Computed values

We ran r2SCAN+U on AgCrVO4 (P1) and found that its atomic volume is 13.6 Å3/atom.

When Ag3SbS4 (I-42m) is calculated with r2SCAN+rVV10, the atomic volume is 23.8 Å3/atom.

When Ag5Au3Si2 (Pmma) is calculated with r²SCAN, the atomic volume is 18.0 Å3/atom.

We ran r2SCANh on Cs2CdGe4 (F-43m) and found that its atomic volume is 32.2 Å3/atom.

When Nb3MnP4 (P6_3/mmc) is calculated with r2SCAN+rVV10, the atomic volume is 15.9 Å3/atom.

When Hf3V8Mn (P-4m2) is calculated with r²SCAN, the atomic volume is 16.1 Å3/atom.

When NiPdO3 (R-3) is calculated with r2SCAN+U, the atomic volume is 10.3 Å3/atom.

We ran PBEsol on Ti3VN4 (Pm-3m) and found that its atomic volume is 9.1 Å3/atom.